Calculated properties

When LiAgF2 [P4/mmm] is calculated with PBEsol, the energy of mixing from AgF and LiF in the Pm-3m structure is 133.3 meV/atom.
When a 2D sheet of rhombohedral Sb₂SSeTe [R3m] (3-layer stack) is calculated with LDA (remark: doubtful), the work function is 4.40 eV.
When a (001)-oriented surface of orthorhombic PdSi (palladium monosilicide) [Pmmn] (film thickness 5.0 Å) is calculated with r2SCAN+rVV10, the density of states within about 0.2 eV of the Fermi level is 0.396 states/eV per atom.
In the lab, CdS (P63mc) shows an electron affinity of 4.5 eV (n-type). We ran LDA on the rock-salt cadmium monosulfide (001) surface [Fm3̄m] (film thickness 10.8 Å) and found that its electron affinity is 5.17 eV.
When monoclinic Mg₃CdF₈ [C2/m] is calculated with PBEsol, the calculated widest gap near the Fermi level is 5.175 eV and the calculated gap between filled and empty levels is 5.175 eV.
We ran PBEsol on the tetragonal Ru₂ThGe₂ (100) surface [I4/mmm] (film thickness 6.4 Å) and found that its surface energy is 2.11 J/m².
When the orthorhombic Ga₂InAs₃ (010) surface [Imm2] (film thickness 12.5 Å) is calculated with HSE03, the calculated band gap is 1.22 eV.
When the trigonal ZnCdTe₂ (112̄0) surface [P3m1] (film thickness 6.6 Å) is calculated with r2SCAN, the ionization energy is 5.71 eV.
When Fe substituting for Co in CsCl-type CoSi [Pm-3m] (1 in 16) is calculated with PBE (remark: doubtful), the net spin moment of the cell is 9.905 μB.
We ran PBEsol on the (010) surface of GeSi4C [Imm2] (3.6 Å film) and found that its electron affinity is 4.22 eV.
We ran PBEsol on the hexagonal InTaS₂ (112̄0) surface [P6̄m2] (film thickness 4.9 Å) and found that its mean distance to the nearest neighbour is 2.584 Å, its distance between the film's outermost nuclei is 3.430 Å and its shortest distance between two atoms is 2.340 Å.
When the (11-20) surface of Ga2Al3Sb5 [Cm] (4.3 Å film) is calculated with PET-MAD-S 1.6 (machine-learned potential), the surface energy is 0.53 J/m².
When substitutional Si on the Ge site in rhombohedral TiMg₂GeO₆ [R3] (1-in-4 replacement) is calculated with PBE (remark: doubtful: it includes the strain energy of another functional's geometry), the substitution energy is -2.84 eV.
We ran PET-MAD-S 1.6+D3(BJ) (machine-learned potential) on a neutral vacant S site in trigonal ZnCdSSe [P3m1] (relative to the pure elements, supercell of 36 atoms) and found that its formation energy is 3.59 eV.
When a neutral vacant Rb site in rhombohedral RbCsI₂ [R3̄m] (28-atom supercell) is calculated with PBE, the mean outward shift of the defect site's first shell of neighbours is 0.259 Å and the largest shift of a host atom is 0.276 Å.
We ran PET-MAD-S 1.6 (machine-learned potential) on a neutral vacant Si site (next to 2 Ge and 2 Si) in tetragonal Si₃CGe₂ [I4̄m2] (relative to the pure elements, supercell of 30 atoms) and found that its formation energy is 1.64 eV.
We ran HSE06@PBE on monoclinic GeSiO₄ [P2₁] and found that its calculated band gap is 5.89 eV.
We ran EAM (force field) on the tetragonal FeNi (100) surface [P4/nmm] (film thickness 7.5 Å) and found that its surface energy is 1.98 J/m².
Experiment gives NaS (P-62m) a formation enthalpy of -201.3 kJ/mol (298 K). We ran PBE on α-disodium disulfide (remark: doubtful: it includes the strain energy of another functional's geometry) and found that its formation energy is -0.83 eV per atom.
When the (100) surface of Al5PAs4 [I-4m2] (4.0 Å film) is calculated with LDA (remark: doubtful: it includes the strain energy of another functional's geometry), the surface energy is 0.82 J/m².
When substitutional Al on the Sn site in vacancy-ordered double perovskite cesium chlorostannate [Fm3̄m] (1-in-4 replacement) is calculated with LDA (remark: doubtful), the net spin moment of the cell is 0.500 μB and the largest spin moment on one atom is 0.048 μB.
When Pb4Hf2ZrSnO12 [Amm2] is calculated with PBEsol0, the calculated band gap is 3.94 eV.
As measured, ZnSe0.5Te0.5 (alloy, F-43m) has a band gap of 2.12 eV. We ran PBEsol on monoclinic Zn₂SeTe [P2] and found that its calculated widest gap near the Fermi level is 0.429 eV and its calculated gap between filled and empty levels is 0.429 eV.
When rhombohedral Si₂GeSn [R3m] is calculated with PBEsol, the volume is 24.0 Å³ per atom.
When substitutional P on the S site (3-fold site) in a sheet of Bi₂S₃ (bismuth sulphide) (8.33% P doping) is calculated with PBE+D3(BJ), the net spin moment of the cell is 1 μB and the largest spin moment on one atom is 0.163 μB.
When hexagonal In₂Pt₃ [P6₃/mmc] is calculated with PBEsol, the density of states within about 0.4 eV of the Fermi level is 0.207 states/eV per atom.
When the monoclinic Al₄As₃Sb (010) surface [Cm] (film thickness 8.2 Å) is calculated with r2SCAN, the electron affinity is 4.13 eV.
We ran LDA on the orthorhombic Ni₂CoSi₆ (100) surface [Immm] (film thickness 7.6 Å) and found that its work function is 5.08 eV.
When Sb substituting for Sn in Sn3SiGe4 [P-43m] (1 in 12) is calculated with LDA (remark: doubtful), the density of states within about 0.4 eV of the Fermi level is 0.145 states/eV per atom.
When the neutral C interstitial in trigonal MoWTaN₃ [P3m1] (relative to the pure elements, supercell of 24 atoms) is calculated with MACE-MPA-0 (machine-learned potential), the formation energy is 4.31 eV.
We ran PBE on substitutional Cu in cubic Au (gold) [Fm3̄m] (1-in-27 replacement) (remark: doubtful) and found that its density of states within about 0.4 eV of the Fermi level is 0.347 states/eV per atom.
We ran LDA on a sheet of HfZrP2Cl2 [Pm] (2 layers) (remark: doubtful) and found that its ionization energy is 6.71 eV.